Computed values

r2SCAN run on Ba2MgMoN4 in P21 finished: formation energy = -1.04 eV/atom
r2SCAN run on Cu₃NiCa₂Si₄ in P4̄m2, #115 finished: formation energy = -0.48 eV/atom
r2SCAN run on CaPtSi3 in I4mm finished: formation energy = -0.68 eV/atom
r2SCAN run on BePbF₄ in I4₁/a, #88 finished: formation energy = -3.05 eV/atom